First-principles data

optB86b-vdW on r2SCAN geometries predicts that W dissolved in AlOs (Pm-3m, #221) (rich limits from the elemental reference phases or the onset of spontaneous vacancy formation, neglecting secondary compound phases) (remark: the same calculation in r2SCAN missed its lab check; may not be converged with the cell's size; this route is in doubt) has an activation energy for Os-vacancy-mediated diffusion at equilibrium under Os-rich conditions, referenced to the most stable site of 5.56 eV and an Al-rich equilibrium activation enthalpy of diffusion via V_Os, with its most stable site as the zero of energy of 3.34 eV.